Simulation summary

At the r2SCAN level, BaRhIrGe2 [I-4m2, No. 119] shows an elastic shear modulus of 46.8 GPa, a Young modulus of 116 GPa, a Poisson's ratio σ of 0.24, a density of 8.97 g cm⁻³, a bulk modulus of 64.8 GPa and an elastic anisotropy index Aᵁ of 1.2.